Computed values

crystal, space group, functional, result
Ba2Ca2BiSbN, I4mm, r2SCAN+rVV10, interband ε2 (3 eV) 5.7; interband ε2 (5 eV) 11
Re2Co21B6, Fm-3m, DFT (r2SCAN), hydrostatic bulk modulus 261 GPa
Ra2NiNpO6, Fm-3m, r2SCAN+U, volume 15 Å³/atom
C16H28Cl2Pt, P-1, r2SCAN+rVV10, nearest neighbours (C–H) 1.09 Å; nearest neighbours (Pt–C) 2.24 Å; nearest neighbours (Pt–Cl) 2.32 Å
SnTe2Se6, C2/m, hybrid DFT (HSE06), theoretical least direct gap 1.02 eV; theoretical band gap with spin-orbit coupling 0.59 eV; theoretical least direct gap with spin-orbit coupling 0.91 eV
La2CuInSe5, Pnma, DFT (r2SCAN), r2SCAN gap without the coupling 0.79 eV
Zr2Rh3Al, P6_3/mmc, DFT (r2SCAN), absorption of a small sphere in water (400 to 700 nm) 11 μm²/μm³; absorption of a small sphere in water (700 to 1350 nm) 3.3 μm²/μm³
rutile HfO2, -, DFT (r2SCAN), electron effective mass 0.89 m_e